Relaxed structures from a DFT study of interstitial N near the interface of SiO2 on Si3N4

They can include metastable forms and reference structures, such as a clean host or a free molecule. Learned potentials proposed many of the starting structures, and made any amorphous part.

A periodic cell (H11N82O75Si97, net moment 1 μB), relaxed in r2SCAN:
265
Lattice="11.3 0 0 0 11.3 0 0.0291 0.0511 25.4063" pbc="T T T"
O 6.3 10.142 0.131
Si 6.869 8.623 0.241
N 1.792 6.465 0.333
Si 3.212 9.729 0.301
O 10.506 10.587 0.31
O 8.986 5.909 0.373
N 10.718 7.86 0.422
Si 9.63 2.252 0.676
O 4.989 5.924 0.787
N 4.184 8.365 0.808
O 11.086 2.942 0.922
N 1.671 9.264 0.864
Si 1.155 2.01 1.05
Si 6.121 4.802 1.08
N 3.774 11.147 1.079
N 8.304 3.1 1.282
Si 3.476 3.827 1.319
Si 5.507 10.914 1.275
Si 10.007 6.617 1.41
N 6.264 1.043 1.607
O 2.557 2.535 1.666
N 5.086 3.514 1.72
N 9.259 0.865 1.811
N 6.626 7.965 1.826
Si 10.618 11.124 1.874
N 11.201 5.503 1.992
Si 1.524 6.128 1.955
Si 7.774 1.597 2.065
N 0.676 0.877 2.207
N 2.714 4.96 2.33
N 7.107 5.284 2.428
Si 5.028 8.416 2.37
Si 1.3 9.187 2.564
Si 5.516 2.158 2.72
Si 8.036 3.894 2.795
N 10.977 9.766 2.842
N 5.205 10.056 2.793
N 9.149 7.11 2.898
H 10.264 9.051 2.944
Si 3.754 11.019 2.877
Si 7.393 6.926 2.951
N 1.474 7.538 3.066
N 7.075 2.547 3.404
Si 10.979 4.611 3.447
H 3.62 6.886 3.465
N 2.382 10.178 3.497
N 4.304 1.264 3.627
N 0.877 3.42 3.734
N 9.491 3.842 3.729
N 4.402 7.484 3.684
Si 0.706 1.689 3.822
Si 2.382 4.239 3.846
H 9.719 1.857 4.078
N 10.459 1.269 4.428
Si 9.656 6.713 4.535
N 11.161 5.99 4.634
N 6.824 7.377 4.581
N 2.415 5.664 4.729
Si 1.341 6.915 4.719
N 1.955 1.133 4.896
N 3.433 3.519 4.988
Si 3.52 1.856 5.102
N 8.435 5.545 5.11
Si 1.891 10.704 5.085
H 7.41 2.455 5.194
Si 5.24 7.203 5.156
Si 9.029 4.011 5.45
N 0.324 10.389 5.652
Si 10.277 0.289 5.757
Si 7.784 6.836 5.924
N 9.268 7.765 5.851
N 8.062 2.699 5.95
Si 3.306 4.981 5.96
N 4.866 5.659 6.02
N 1.847 7.694 6.208
N 3.075 10.132 6.221
N 8.913 10.665 6.254
H 10.86 4.985 6.358
H 5.553 10.671 6.391
N 10.179 4.29 6.644
N 5.061 8.268 6.553
N 4.172 1.527 6.679
Si 3.35 8.515 6.792
Si 9.293 9.072 6.893
Si 4.284 11.121 6.953
N 10.738 0.843 7.282
N 2.277 5.162 7.371
Si 5.79 5.263 7.435
N 7.002 6.543 7.401
Si 0.359 10.627 7.359
Si 7.467 2.48 7.541
N 6.062 3.535 7.646
Si 1.822 6.785 7.738
N 7.689 9.15 7.735
Si 7.972 10.885 7.727
N 6.793 0.861 7.905
Si 6.324 8.126 7.855
N 10.762 9.278 7.943
N 1.636 0.195 8.125
Si 4.673 2.542 8.085
Si 10.256 3.787 8.238
N 0.591 3.149 8.263
N 3.161 7.681 8.321
Si 0.534 1.483 8.381
N 8.93 2.705 8.489
Si 1.958 4.057 8.634
N 4.219 10.832 8.68
N 3.271 3.087 8.884
N 4.899 5.536 8.854
N 0.578 6.942 8.941
Si 5.662 0.362 9.227
N 8.878 11.146 9.161
Si 0.24 8.601 9.299
Si 4.29 7.01 9.444
Si 2.598 10.96 9.42
N 5.61 8.139 9.466
Si 9.404 1.445 9.561
N 10.219 4.848 9.588
H 5.269 4.976 9.614
N 5.099 1.85 9.707
N 11.086 1.242 9.931
N 1.697 9.54 9.863
H 9.38 4.791 10.147
N 1.706 4.822 10.172
Si 0.242 5.732 10.207
N 6.464 10.635 10.285
Si 3.571 2.293 10.42
Si 8.05 11.16 10.65
N 2.415 0.989 10.652
Si 5.854 9.137 10.844
N 8.416 1.564 10.945
N 10.903 8.685 10.887
N 3.852 6.502 11.041
H 8.791 7.051 11.044
Si 0.644 0.849 11.34
Si 2.922 5.024 11.363
Si 1.174 9.217 11.467
N 3.676 3.479 11.72
N 11.164 6.252 11.842
Si 9.971 7.544 11.767
O 7.026 8.738 11.934
N 4.453 9.196 11.913
N 8.704 10.744 12.206
Si 3.755 7.655 12.322
N 0.942 10.684 12.259
Si 9.086 1.162 12.443
N 2.03 8.026 12.419
N 10.776 1.604 12.507
O 2.23 5.424 12.793
O 5.615 4.768 12.93
Si 1.144 6.622 12.943
Si 7.433 9.944 12.993
N 6.086 11.078 13.028
Si 4.551 3.553 13.259
N 9.622 8.176 13.319
Si 4.595 10.276 13.317
H 10.187 9 13.506
O 3.243 11.15 13.538
O 5.45 2.266 13.578
O 8.075 1.618 13.66
N 4.656 7.079 13.759
Si 1.652 10.835 13.799
Si 6.531 1.155 13.946
Si 6.013 5.99 13.916
O 7.463 6.775 13.902
Si 0.058 2.093 14.021
O 1.297 3.123 14.162
O 0.873 0.714 14.527
O 0.817 6.917 14.517
Si 8.428 7.96 14.523
N 10.066 3.306 14.576
N 7.583 9.462 14.649
O 3.665 3.747 14.654
O 1.433 9.515 14.699
N 4.857 9.583 14.904
Si 4.511 7.956 15.244
O 10.233 1.998 15.321
O 6.189 5.192 15.329
Si 2.295 3.28 15.426
Si 1.498 8.085 15.438
O 6.418 0.556 15.469
Si 6.302 10.215 15.631
O 3.025 7.704 15.803
O 9.136 7.775 15.964
O 2.445 1.849 16.247
O 5.609 7.429 16.348
O 1.542 4.332 16.474
Si 6.324 6 16.718
O 10.504 5.781 16.848
O 0.798 8.249 16.881
Si 10.248 1.933 16.982
Si 9.309 6.796 17.236
O 0.115 0.914 17.329
O 8.746 1.503 17.256
O 7.819 6.129 17.34
O 6.19 9.995 17.25
Si 1.735 0.876 17.382
Si 0.228 4.667 17.408
O 2.002 10.556 17.489
O 10.599 3.353 17.579
O 5.468 5.153 17.758
Si 1.219 9.246 18.1
O 4.69 2.795 18.363
Si 7.944 1.798 18.621
O 7.277 3.27 18.602
Si 5.834 10.766 18.636
O 2.276 1.574 18.743
Si 5.794 3.926 18.737
O 9.676 7.519 18.658
O 11.102 9.719 18.741
O 4.374 0.154 18.761
O 6.805 0.721 18.795
O 0.607 5.101 18.905
Si 3.845 1.645 19.135
O 2.083 8.38 19.193
Si 9.986 8.854 19.543
O 9.044 1.525 19.763
O 8.569 9.595 19.775
O 6.036 9.821 19.944
O 5.726 4.612 20.19
O 3.826 6.548 20.209
Si 0.741 4.962 20.509
Si 2.498 7.459 20.482
O 3.952 2.118 20.675
O 1.846 3.799 20.725
O 1.31 6.431 20.95
Si 7.377 9.835 20.865
O 10.613 8.742 21.049
Si 4.83 5.609 21.093
Si 8.962 0.987 21.29
O 10.651 4.527 21.289
Si 3.142 3.237 21.515
O 7.662 11.315 21.52
O 10.241 0.062 21.623
O 2.885 8.453 21.714
O 3.986 4.542 21.985
O 5.789 6.536 21.977
O 7.288 8.697 22.012
O 8.944 2.401 22.086
Si 10.843 9.952 22.138
O 1.121 10.263 22.364
Si 10.044 3.543 22.475
O 2.667 2.438 22.811
Si 6.814 7.394 22.878
O 11.288 2.659 22.987
Si 2.19 9.201 22.957
O 8.092 6.471 23.273
O 10.127 9.447 23.491
Si 1.409 2.917 23.674
O 9.353 4.331 23.715
O 1.448 4.602 23.734
O 1.272 8.138 23.778
O 3.672 6.542 23.994
O 3.223 9.822 24.054
Si 8.33 5.358 24.442
N 6.11 7.781 24.39
Si 2.535 5.495 24.566
H 9.531 1.816 24.713
O 1.504 1.857 24.898
O 6.913 4.761 25.014
Si 4.697 7.166 25.127
Si 9.96 9.264 25.083
O 3.352 4.231 25.175
O 8.441 8.883 25.35
Si 1.072 7.984 25.372

A periodic cell (H11N82O75Si97, charge +1), relaxed in r2SCAN:
265
Lattice="11.3 0 0 0 11.3 0 0.0291 0.0511 25.4063" pbc="T T T"
O 6.329 10.163 0.137
Si 6.896 8.643 0.235
N 1.817 6.488 0.321
Si 3.23 9.758 0.3
O 10.528 10.601 0.307
O 9.011 5.907 0.369
N 10.739 7.877 0.404
Si 9.645 2.257 0.665
O 5.004 5.956 0.799
N 4.207 8.39 0.805
O 11.095 2.954 0.924
N 1.691 9.283 0.864
Si 1.167 2.025 1.044
Si 6.129 4.824 1.077
N 3.795 11.169 1.087
N 8.314 3.101 1.268
Si 3.493 3.839 1.305
Si 5.527 10.928 1.274
Si 10.034 6.628 1.39
N 6.279 1.057 1.608
O 2.569 2.551 1.662
N 5.101 3.532 1.721
N 9.28 0.875 1.826
N 6.656 7.985 1.83
Si 1.55 6.144 1.938
Si 10.637 11.131 1.865
N 11.228 5.519 1.983
Si 7.79 1.602 2.06
N 0.687 0.895 2.213
N 2.735 4.974 2.321
N 7.126 5.291 2.428
Si 5.051 8.43 2.363
Si 1.321 9.199 2.555
Si 5.535 2.175 2.715
Si 8.052 3.896 2.773
N 10.997 9.778 2.846
N 5.225 10.068 2.797
Si 7.421 6.931 2.935
N 9.175 7.095 2.911
H 10.285 9.059 2.933
Si 3.775 11.032 2.872
N 1.494 7.55 3.059
N 7.097 2.558 3.407
Si 11.002 4.622 3.428
H 3.669 6.876 3.453
N 2.4 10.191 3.491
N 4.321 1.278 3.621
N 0.897 3.434 3.733
N 9.506 3.857 3.713
N 4.438 7.488 3.683
Si 0.725 1.703 3.819
Si 2.405 4.251 3.832
H 9.714 1.766 4.021
N 10.484 1.295 4.466
Si 9.691 6.713 4.546
N 11.191 5.986 4.639
N 6.866 7.316 4.594
N 2.449 5.679 4.718
Si 1.365 6.922 4.7
N 1.971 1.145 4.9
N 3.446 3.526 4.985
Si 3.541 1.864 5.088
Si 1.916 10.716 5.072
H 7.436 2.413 5.229
N 8.515 5.522 5.209
Si 5.266 7.183 5.153
Si 9.073 3.946 5.429
N 0.349 10.402 5.657
Si 10.299 0.295 5.777
N 9.287 7.774 5.856
N 8.107 2.653 5.971
Si 3.32 4.983 5.951
N 4.884 5.653 6.028
Si 7.819 6.825 5.956
N 1.852 7.704 6.194
N 3.099 10.131 6.206
H 10.953 4.863 6.342
H 5.609 10.68 6.273
N 8.95 10.671 6.31
N 10.259 4.173 6.619
N 5.085 8.259 6.55
N 4.218 1.52 6.655
Si 3.364 8.511 6.775
Si 9.318 9.065 6.914
Si 4.354 11.106 6.884
N 10.776 0.833 7.312
N 2.257 5.155 7.348
Si 5.817 5.25 7.437
N 7.02 6.543 7.421
Si 0.399 10.612 7.358
Si 7.507 2.45 7.567
N 6.106 3.524 7.631
Si 1.807 6.79 7.718
N 7.724 9.144 7.781
Si 8.034 10.875 7.798
N 6.845 0.828 7.917
Si 6.34 8.122 7.875
Si 4.701 2.54 8.049
N 10.781 9.289 7.953
N 1.655 0.178 8.143
N 0.588 3.121 8.311
Si 10.25 3.751 8.254
N 3.163 7.667 8.3
Si 0.541 1.448 8.449
N 8.955 2.656 8.558
Si 1.974 4.058 8.62
N 4.286 10.784 8.602
N 4.904 5.512 8.84
N 3.292 3.087 8.856
N 0.566 6.956 8.922
Si 5.685 0.339 9.203
Si 0.257 8.609 9.312
N 8.904 11.164 9.275
Si 4.276 6.977 9.432
Si 2.686 10.887 9.363
N 10.188 4.866 9.539
N 5.59 8.115 9.462
H 5.246 4.943 9.607
Si 9.425 1.46 9.736
N 5.149 1.848 9.652
N 1.725 9.521 9.87
N 11.145 1.242 10.051
N 1.666 4.827 10.124
H 9.318 4.885 10.052
Si 0.208 5.744 10.175
N 6.437 10.61 10.294
Si 3.64 2.281 10.377
N 2.619 0.884 10.561
Si 8.002 11.145 10.731
Si 5.787 9.11 10.844
H 8.771 7.117 10.923
N 10.892 8.725 10.887
N 3.795 6.45 11.01
N 8.385 1.561 11.071
Si 2.848 4.989 11.342
Si 1.036 0.964 11.353
Si 1.157 9.254 11.483
N 3.614 3.453 11.687
Si 9.92 7.575 11.72
N 11.099 6.267 11.792
N 4.357 9.129 11.875
O 6.908 8.668 11.956
N 0.906 2.326 12.348
Si 3.693 7.582 12.302
N 8.47 10.729 12.327
N 0.936 10.751 12.25
N 1.977 8.009 12.423
Si 8.657 1.121 12.685
O 2.133 5.399 12.757
Si 1.06 6.613 12.925
O 5.526 4.59 13.008
Si 7.236 9.858 13.054
N 5.898 10.991 13.057
O 10.098 1.319 13.253
Si 4.337 3.492 13.303
N 9.503 8.17 13.267
Si 4.45 10.152 13.318
H 10.048 8.999 13.489
O 3.165 11.085 13.565
O 7.582 1.71 13.737
O 4.975 2.091 13.724
N 4.599 6.958 13.716
Si 1.586 10.817 13.83
Si 0.13 2.007 13.858
Si 5.953 5.866 13.922
O 7.406 6.656 13.876
Si 6.143 1.057 14.05
O 0.679 6.903 14.485
Si 8.343 7.872 14.496
O 0.941 0.767 14.579
O 3.362 3.81 14.621
N 7.419 9.333 14.68
O 1.292 9.49 14.695
O 0.85 3.384 14.778
N 4.698 9.439 14.885
N 10.716 2.884 15.204
Si 4.399 7.811 15.207
O 6.137 5.106 15.355
Si 1.39 8.046 15.426
O 6.141 0.4 15.538
Si 2.238 3.42 15.732
O 2.902 7.565 15.717
Si 6.12 10.05 15.665
O 9.14 7.69 15.891
O 5.513 7.339 16.31
O 2.453 1.945 16.385
Si 6.287 5.957 16.722
Si 10.492 2.258 16.838
O 1.737 4.561 16.799
O 10.492 5.74 16.917
O 0.784 8.23 16.906
O 8.93 1.901 17.003
O 0.114 0.99 17.229
Si 9.288 6.782 17.224
O 7.79 6.128 17.311
O 6.027 9.805 17.267
Si 1.706 0.886 17.446
O 1.988 10.563 17.493
Si 0.325 4.827 17.63
O 5.453 5.151 17.798
O 10.938 3.394 17.885
Si 1.225 9.242 18.115
O 7.018 0.607 18.344
Si 8.056 1.816 18.376
O 4.637 2.839 18.375
O 7.246 3.211 18.567
O 9.637 7.553 18.62
Si 5.899 10.784 18.562
O 11.109 9.728 18.74
O 4.485 0.24 18.761
O 2.268 1.504 18.837
Si 5.795 3.91 18.758
O 0.602 5.453 19.071
Si 3.846 1.666 19.166
O 2.094 8.391 19.219
Si 9.988 8.863 19.531
O 9.083 1.472 19.575
O 8.584 9.608 19.776
O 6.08 9.932 19.932
O 5.764 4.609 20.21
O 3.885 6.598 20.224
Si 2.574 7.526 20.53
Si 0.798 5.11 20.638
O 3.967 2.163 20.696
O 1.868 3.889 20.716
Si 7.404 9.897 20.859
O 10.623 8.748 21.038
Si 9.016 1.03 21.135
Si 4.875 5.631 21.097
O 1.436 6.521 21.156
O 7.701 0.099 21.45
O 10.706 4.652 21.38
O 10.269 0.087 21.538
Si 3.151 3.291 21.515
O 2.985 8.564 21.718
O 9.014 2.467 21.893
O 4.01 4.583 21.997
O 5.844 6.556 21.977
O 7.293 8.767 22.022
Si 10.857 9.985 22.097
O 1.134 10.297 22.342
Si 10.055 3.583 22.452
O 2.654 2.479 22.796
Si 6.847 7.44 22.871
Si 2.224 9.267 22.949
O 11.272 2.684 23.006
O 8.129 6.523 23.286
O 10.145 9.501 23.468
Si 1.403 2.939 23.67
O 9.299 4.304 23.699
O 1.453 4.623 23.746
O 1.316 8.188 23.77
O 3.698 6.564 23.989
O 3.239 9.889 24.063
Si 8.336 5.379 24.43
N 6.134 7.804 24.391
Si 2.559 5.515 24.551
H 9.549 1.801 24.709
O 1.514 1.874 24.894
O 6.918 4.795 25.016
Si 4.72 7.188 25.121
Si 9.982 9.286 25.055
O 3.38 4.253 25.165
O 8.468 8.901 25.346
Si 1.098 8.008 25.354

A periodic cell (H11N82O75Si97, charge +2, net moment 1 μB), relaxed in r2SCAN:
265
Lattice="11.3 0 0 0 11.3 0 0.0291 0.0511 25.4063" pbc="T T T"
O 6.332 10.162 0.133
Si 6.902 8.643 0.223
N 1.824 6.491 0.315
Si 3.228 9.761 0.29
O 10.531 10.603 0.301
O 9.004 5.907 0.378
N 10.744 7.88 0.404
Si 9.654 2.254 0.654
O 5.001 5.965 0.801
N 4.21 8.394 0.797
O 11.093 2.961 0.938
N 1.693 9.284 0.864
Si 1.166 2.029 1.047
Si 6.119 4.826 1.065
N 3.791 11.17 1.084
N 8.312 3.089 1.244
Si 3.491 3.84 1.3
Si 5.522 10.927 1.264
Si 10.042 6.628 1.377
N 6.272 1.056 1.598
O 2.564 2.558 1.673
N 5.099 3.534 1.72
N 9.285 0.875 1.838
N 6.665 7.989 1.83
Si 1.559 6.149 1.929
Si 10.643 11.126 1.855
Si 7.786 1.594 2.04
N 11.236 5.528 1.981
N 0.68 0.902 2.222
N 2.741 4.98 2.322
Si 5.056 8.433 2.343
N 7.124 5.285 2.422
Si 1.322 9.203 2.551
Si 5.535 2.174 2.705
Si 8.05 3.886 2.739
N 10.998 9.78 2.847
N 5.223 10.066 2.795
Si 7.429 6.922 2.911
N 9.177 7.081 2.921
H 10.287 9.059 2.916
Si 3.774 11.032 2.865
N 1.505 7.553 3.059
N 7.102 2.555 3.391
Si 11.006 4.628 3.415
H 3.651 6.902 3.434
N 2.399 10.195 3.493
N 4.32 1.279 3.617
N 0.898 3.446 3.744
N 9.497 3.882 3.689
N 4.456 7.468 3.662
Si 0.715 1.713 3.823
Si 2.41 4.258 3.828
H 9.704 1.528 3.866
N 10.473 1.33 4.487
Si 9.707 6.724 4.547
N 11.198 5.988 4.644
N 6.881 7.251 4.603
N 2.46 5.687 4.721
Si 1.37 6.925 4.691
N 1.963 1.154 4.906
N 3.449 3.528 4.992
Si 3.541 1.86 5.079
Si 5.269 7.122 5.114
Si 1.902 10.725 5.066
H 7.43 2.368 5.215
N 8.558 5.499 5.287
Si 9.073 3.879 5.387
N 0.35 10.39 5.663
Si 10.302 0.296 5.78
N 9.287 7.771 5.862
N 8.093 2.626 5.96
Si 3.304 4.974 5.958
N 4.879 5.657 6.049
Si 7.833 6.825 5.984
N 1.845 7.703 6.197
N 3.106 10.136 6.196
H 10.945 4.867 6.296
H 5.606 10.595 6.318
N 8.944 10.661 6.296
N 4.233 1.506 6.641
N 10.24 4.195 6.599
N 5.058 8.197 6.554
Si 3.319 8.528 6.763
Si 9.336 9.074 6.912
Si 4.354 11.103 6.9
N 10.759 0.828 7.316
N 2.266 5.163 7.353
N 7.02 6.54 7.442
Si 0.389 10.621 7.364
Si 5.823 5.239 7.463
Si 7.505 2.439 7.565
N 6.103 3.522 7.624
Si 1.805 6.784 7.719
N 7.734 9.142 7.783
Si 8.047 10.884 7.801
N 6.837 0.822 7.905
Si 6.391 8.11 7.945
N 10.787 9.278 7.948
Si 4.696 2.531 8.044
N 1.654 0.183 8.144
N 0.573 3.142 8.236
Si 10.238 3.762 8.258
N 3.183 7.672 8.29
Si 0.529 1.457 8.439
N 8.952 2.662 8.543
Si 1.962 4.054 8.617
N 4.284 10.783 8.61
N 3.283 3.082 8.842
N 4.903 5.515 8.851
N 0.584 6.954 8.923
Si 5.69 0.339 9.207
Si 0.259 8.61 9.309
N 8.912 11.158 9.267
Si 2.683 10.898 9.368
N 10.178 4.891 9.523
Si 4.286 6.978 9.459
N 5.601 8.113 9.488
N 5.145 1.85 9.642
H 5.204 4.922 9.616
Si 9.442 1.456 9.727
N 1.743 9.507 9.859
N 11.157 1.298 10.045
N 1.659 4.812 10.125
H 9.326 4.872 10.067
Si 0.211 5.743 10.18
N 6.443 10.611 10.292
Si 3.641 2.287 10.38
N 2.619 0.893 10.565
Si 8.011 11.152 10.725
H 8.771 7.129 10.919
N 10.902 8.724 10.881
Si 5.793 9.127 10.874
N 8.368 1.569 11.04
N 3.785 6.456 11.016
Si 1.021 0.979 11.334
Si 2.841 4.983 11.349
Si 1.163 9.258 11.482
N 3.616 3.454 11.685
Si 9.917 7.583 11.722
N 11.098 6.272 11.788
N 4.36 9.139 11.885
O 6.926 8.689 11.965
N 0.937 10.761 12.234
Si 3.694 7.591 12.316
N 8.49 10.755 12.327
N 0.934 2.344 12.373
N 1.976 8.01 12.416
Si 8.667 1.157 12.658
O 2.125 5.397 12.757
Si 1.059 6.616 12.929
O 5.516 4.609 13.005
O 10.13 1.441 13.135
Si 7.259 9.881 13.065
N 5.91 11.005 13.058
Si 4.342 3.498 13.31
N 9.505 8.176 13.267
Si 4.458 10.17 13.332
H 10.069 8.988 13.506
O 3.162 11.094 13.565
O 7.607 1.722 13.737
O 4.996 2.103 13.721
N 4.596 6.971 13.721
Si 1.581 10.816 13.823
Si 0.133 2.02 13.895
Si 5.952 5.877 13.929
O 7.401 6.669 13.873
Si 6.164 1.07 14.055
O 0.681 6.904 14.486
Si 8.345 7.876 14.501
O 0.907 0.747 14.579
O 3.35 3.797 14.618
N 7.433 9.346 14.687
O 1.289 9.484 14.677
O 0.84 3.375 14.804
N 4.71 9.452 14.891
N 10.692 2.868 15.234
Si 4.403 7.826 15.216
O 6.134 5.112 15.355
Si 1.389 8.05 15.43
O 6.162 0.411 15.54
Si 2.238 3.413 15.749
O 2.903 7.579 15.719
Si 6.133 10.062 15.675
O 9.147 7.682 15.888
O 5.519 7.345 16.31
O 2.448 1.93 16.384
Si 6.286 5.959 16.727
O 1.74 4.553 16.813
Si 10.485 2.25 16.872
O 10.495 5.734 16.923
O 0.777 8.234 16.904
O 8.924 1.893 17.021
O 0.112 0.983 17.248
Si 9.291 6.777 17.227
O 7.791 6.127 17.31
O 6.03 9.812 17.273
Si 1.706 0.879 17.458
O 1.99 10.557 17.496
Si 0.325 4.823 17.644
O 5.447 5.154 17.799
O 10.939 3.39 17.907
Si 1.221 9.241 18.119
O 7.009 0.61 18.363
Si 8.045 1.818 18.391
O 4.63 2.839 18.374
O 7.238 3.216 18.569
O 9.636 7.553 18.619
Si 5.893 10.783 18.574
O 11.107 9.729 18.741
O 4.478 0.236 18.768
O 2.266 1.506 18.844
Si 5.787 3.911 18.758
O 0.604 5.455 19.082
Si 3.845 1.666 19.171
O 2.087 8.383 19.219
Si 9.984 8.864 19.53
O 9.074 1.481 19.589
O 8.581 9.61 19.776
O 6.074 9.925 19.94
O 5.755 4.605 20.212
O 3.882 6.596 20.227
Si 2.571 7.522 20.531
Si 0.797 5.11 20.648
O 3.969 2.164 20.7
O 1.862 3.885 20.73
Si 7.402 9.897 20.861
O 10.622 8.749 21.037
Si 9.007 1.032 21.145
Si 4.87 5.628 21.099
O 1.437 6.52 21.168
O 10.704 4.652 21.392
O 7.696 0.095 21.459
O 10.264 0.091 21.545
Si 3.152 3.29 21.519
O 2.985 8.566 21.715
O 9.005 2.466 21.911
O 4.006 4.585 22.006
O 5.845 6.548 21.981
O 7.298 8.763 22.024
Si 10.855 9.988 22.09
O 1.131 10.302 22.343
Si 10.054 3.579 22.456
O 2.659 2.476 22.804
Si 6.853 7.435 22.862
Si 2.223 9.272 22.939
O 11.269 2.678 23.013
O 8.135 6.52 23.288
O 10.144 9.498 23.464
Si 1.402 2.934 23.668
O 9.307 4.297 23.717
O 1.449 4.618 23.752
O 1.318 8.192 23.766
O 3.7 6.565 23.983
O 3.238 9.893 24.058
Si 8.337 5.376 24.427
N 6.142 7.8 24.39
Si 2.562 5.514 24.54
H 9.575 1.774 24.708
O 1.511 1.875 24.901
O 6.917 4.796 25.015
Si 9.986 9.287 25.045
Si 4.722 7.19 25.109
O 3.385 4.257 25.164
Si 1.102 8.01 25.347
O 8.476 8.904 25.359
